Calculated properties

compound & case & functional & E_elec(S = 2) − E_elec(S = 1) [eV] \\
\hline
gaseous Co(tBu-dad)2⁺ & triplet, cation of: bis(1,4-di-tert-butyl-1,4-diazabutadiene)cobalt & B2GP-PLYP-D3(BJ)//ωB97X-D3(BJ) & 0.27 \\